First-principles data

Compound  Symmetry  Case  Theory  Remark  Result
orthorhombic SnS  Amm2  P-for-S substitution (P_S) (4-fold site), 1 in 12  r2SCAN+rVV10  -  density of electronic states g(E) within roughly 0.4 eV on either side of the Fermi level 0.212 states/eV per atom
cubic BiGaZn (110) surface  F-43m  4.6 Å film  DFT (PBEsol)  -  specific surface energy 0.51 J/m2
monoclinic Ga2AgPd8 (110) surface  C2/m  11.4 Å film  HSE06 hybrid DFT  -  vacuum work function 4.55 eV
tetragonal Ru2LaSrGe2  P4mm  neutral missing Sr atom (V_Sr), 24-atom cell, from the pure elements  DFT (PBEsol)  -  energy of formation 2.20 eV
AgAuSc  -  slab model of the (110) surface, about 7 Å thick, with Pd for the outermost Ag  r2SCAN meta-GGA  -  vacuum work function 3.89 eV
ZrCo2Al  Fm-3m  Ti substituting for Zr, 1 in 8  DFT (PBEsol)  -  density of electronic states g(E) within roughly 0.4 eV on either side of the Fermi level 0.601 states/eV per atom; spin polarization around the Fermi energy 31.52 %; total spin moment per cell 7.704 Bohr magnetons; largest local spin magnetic moment μ_spin 0.560 Bohr magnetons
Pb2SeO4F2  C2/c  -  r2SCAN meta-GGA  -  me* 1.06 m_e
MgAg2SiSSe3  Cm  (010) surface, 8.1 Å film  DFT (PBEsol)  -  calculated E_gap 1.59 eV
orthorhombic AlGaS3  Cmc2_1  two-dimensional crystal, 2 layers  r2SCAN+D3(BJ)  -  cleavage energy Ecl 0.32 J/m2
monoclinic Pb7S5Se2  C2/m  In-for-Pb substitution (In_Pb) (site 1 of 4), 1 in 21  MACE-MPA-0 (machine-learned potential)  -  energy of substitution 0.42 eV
orthorhombic In3Mg4 (001) surface  Immm  11.1 Å film  DFT (PBEsol)  doubtful  density of electronic states g(E) within roughly 0.2 eV on either side of the Fermi level 0.484 states/eV per atom
monoclinic Zn2Cd3MgTe4S2  Cm  -  HSE06 hybrid DFT  -  formation energy from the elements -0.71 eV atom⁻¹
orthorhombic Sr2GeO4 (010) surface  Fddd  13.0 Å film  HISS  -  calculated E_gap 4.94 eV
rhombohedral AlSc4Y2N7  R-3m  neutral missing Sc atom (V_Sc) (site 2 of 2), 42-atom cell  HSE06 hybrid DFT  -  calculated largest eigenvalue gap in the neighborhood of the Fermi level 0.907 eV; calculated energy gap between occupied and unoccupied states 0.000 eV
tetragonal NiLaSiN  P4/nmm  -  DFT (PBEsol)  -  volume per atom 14.9 Å³ per atom
Sc3P2Bi  P63/mmc  -  HISS  -  density of electronic states g(E) within roughly 0.4 eV on either side of the Fermi level 0.243 states/eV per atom